Calculated properties

Crystal & Symmetry & System & Functional & Remark & Theoretical band gap [eV] \\
\hline
Cu4Al2InBS8 & C2 & -0.5% biaxial strain in the (001) plane & DD-r2SCANH & - & 2.75 \\
Ca$_2$SnZnO$_4$ & P2/m & at 16 GPa & HSE & - & 1.47 \\
ordered TaNiAl$_{0.5}$In$_{0.5}$ & P-4m2 & in the Ta$_2$Pt$_2$AlIn lattice & GGA-PBEsol & doubtful: the gap is so narrow that the bands may be crossed or inverted & 0.14 \\
AlBrI$_2$ & P-1 & at 4 GPa & GW (G0W0 from HSE06) & - & 4.50 \\
Pb3S2Te & P-3m1 & P-3m1 order with 33% unlike pairs & mBEEF & - & 0.86 \\
YRhH6 & R-3m & - & DD-RSH-CAM & - & 1.96 \\
ZnPb3O4 & Amm2 & - & HSE & - & 1.30 \\
Ca$_2$Ni$_3$ & P-3m1 & in the Sr$_2$Ni$_3$ lattice & HSE & - & 0.00 \\
PbCdSn$_2$TeSe$_3$ & C2 & - & HSE & - & 0.50 \\
TlIn4I5 & R-3m & - & PBEsol0 & - & 2.20 \\
LaGaH$_4$F$_2$ & I4/mmm & in the LuGaH$_4$F$_2$ lattice & B3PW91 & - & 2.66 \\
Co$_5$AlCu & I4mm & - & GGA-PBEsol & - & 0.00 \\